Computed values

Cu5In in C2/m, +3% biaxial strain in the (001) plane, other dimensions held | r²SCAN | density of states within about 0.2 eV of the Fermi level: 0.309 states/eV per atom | mean in-plane stress, positive in tension: 7.596 GPa
SrCaLa4In2N2 in I4/mmm | r²SCAN+SOC | density of states within about 0.2 eV of the Fermi level: 0.405 states/eV per atom